We ran HSE on tetragonal AgAu2VSe4 (P-42m, No. 111) (remark: doubtful: the cell and its end members may not have kept one structure) and found that its mixing energy relative to Au3VSe4 and Ag3VSe4 in the P-43m structure is -0.594 meV/atom.